Calculations on off-center Cl on the Si site in lutetium monosilicide (LuSi) (space group Cmcm, no. 63) with r²SCAN + defect scattering theory (remark: not checked against measurements) yield a Tr(Δρ0)/(3c) (c → 0) of 33.4 μΩ cm per at.%, a residual resistivity increase per at.% of defects along [100], dilute limit of 47.9 μΩ cm per at.%, a b-axis residual resistivity per atomic percent in the dilute limit of 41.8 μΩ cm per at.% and a specific residual resistivity along the c axis (dilute limit) of 10.6 μΩ cm per at.%.